At the HSE06-D3(BJ)//r2SCAN+rVV10 level, the reaction O-AlMe2* + tBuOH → O-AlMe(OtBu)* + CH4 (co-reactant's ligand exchange; following O-H* + AlMe3 → O-AlMe2* + CH4; the grafted Al is bonded to one O and one OH of the surface) on α-cristobalite SiO2(101) with a single-silanol density of 4.9 nm⁻² (1.63 nm² cell) shows a computed band gap of the thin slab before the reaction step (surface states included) of 5.93 eV, an energy of the slab's highest occupied state with respect to vacuum prior to reaction of -7.30 eV, a vacuum-referenced LUMO level of the slab prior to the reaction of -1.37 eV, a computed energy gap of the thin slab including surface states at the reaction's saddle point of 6.62 eV, a computed thin-slab band gap including surface states after the reaction and removal of any gaseous product of 7.08 eV and a highest occupied level of the slab relative to the vacuum level after the reaction and removal of any gaseous product of -8.05 eV.